Si(100)-(2×1), with one H on each dimer atom, etch step (*Si)2(*SiH)SiH + MeOH(g) → (*Si)2(*SiH)Si(OCH3) + H2(g) (MeOH replacing H), 1.18 nm² cell by r2SCAN+rVV10 (remark: not checked against measurements) -> reactant adsorption energy before reaction (negative means binding) -0.29 eV, overall reaction energy, separated reactants to separated products -0.76 eV, final-state energy before desorption, relative to the separated reactants -0.81 eV, product desorption energy 0.05 eV
H-terminated Si(001)-(2×1), reaction Si3H8(g) + H* → SiH3* + Si2H6(g) (exchange with a surface group; the molecule's Si atom gives one of its own H atoms to the leaving group, and takes the surface's) at a surface Ge atom next to Si, slab model with a 2.36 nm² lateral cell by ωB97M-V//r2SCAN+rVV10 with a CCSD(T) cluster correction (remark: not checked against measurements) -> reactant adsorption energy (negative if bound) -0.58 eV, reaction energy ΔE, separated reactants → separated products -0.42 eV, product-complex energy relative to the separated reactants (products adsorbed, not yet desorbed) -0.87 eV, desorption energy of the gaseous product 0.45 eV
OH-covered amorphous SiO₂ (4.1 nm⁻²), etch step (*O)3Si(OH) + SF4(g) → (*O)3SiF + SF3(OH)(g) (SF4 replacing OH), initial d(Si–O) = 1.59, 1.61, 1.64, 1.65 Å at one Si site, 1.45 nm² supercell by rev-vdW-DF2//r2SCAN+rVV10 (remark: not checked against measurements; one patch of a glass that a learned potential made; one site of one small amorphous model; the surface is metastable, as it has a lower form) -> reactant adsorption energy before reaction (negative means binding) -0.46 eV, overall reaction energy, separated reactants to separated products -0.35 eV, ΔE (separated reactants → separated products, best site) -0.54 eV, final-state energy before desorption, relative to the separated reactants -0.54 eV